* cubic Nb3Au (Pm-3n, cubic), Bi_Nb center, 1/24 substitution: DFT-r2SCAN density of electronic states g(E) within roughly 0.4 eV on either side of the Fermi level 1.023 states/eV per atom
* cubic TiPtCu4 (F-43m, cubic), Hf_Ti center, 1/4 substitution: r²SCAN+SOC density of electronic states g(E) within roughly 0.4 eV on either side of the Fermi level 0.453 states/eV per atom
* trigonal In3N2P (P3m1, trigonal), neutral V_P center (site 1 of 2), 36 atoms per supercell: DFT-r2SCAN density of electronic states g(E) within roughly 0.4 eV on either side of the Fermi level 0.093 states/eV per atom
* A15 Nb3Ir, Ag_Ir center, 1/8 substitution: mBEEF density of electronic states g(E) within roughly 0.4 eV on either side of the Fermi level 0.782 states/eV per atom
* HfNiZn11 (P-1): DFT-PBEsol density of electronic states g(E) within roughly 0.4 eV on either side of the Fermi level 0.316 states/eV per atom
* hexagonal Sr16Cu15Pd (P-6m2, hexagonal): rev-vdW-DF2 density of electronic states g(E) within roughly 0.4 eV on either side of the Fermi level 0.581 states/eV per atom
* tetragonal Ir2AuZn3 (P4/mmm, tetragonal), Mg_Zn center (next to 4 Au, 4 Ir and 6 Zn), 1/12 substitution: optB88-vdW density of electronic states g(E) within roughly 0.4 eV on either side of the Fermi level 0.350 states/eV per atom
* tetragonal Y3Fe4Ga4 (I-42m, tetragonal), neutral V_Y center, 33 atoms per supercell: SCAN+rVV10 density of electronic states g(E) within roughly 0.4 eV on either side of the Fermi level 0.676 states/eV per atom, spin polarisation in the vicinity of the Fermi level -15.19 %
* La5In3 (I4/mcm): vdW-DF-C09 density of electronic states g(E) within roughly 0.4 eV on either side of the Fermi level 1.254 states/eV per atom
* orthorhombic Ti2B3 (Cmcm, orthorhombic): DFT-r2SCAN density of electronic states g(E) within roughly 0.4 eV on either side of the Fermi level 0.313 states/eV per atom
* Ti2Si2MoC5 (P3m1), Pt substituting for Ti (site 1 of 2), 1 in 8: SCAN density of electronic states g(E) within roughly 0.4 eV on either side of the Fermi level 0.240 states/eV per atom
* HfPtTe4 (P-3m1), neutral Pt vacancy, 24-atom cell: r²SCAN+rVV10 density of electronic states g(E) within roughly 0.4 eV on either side of the Fermi level 0.319 states/eV per atom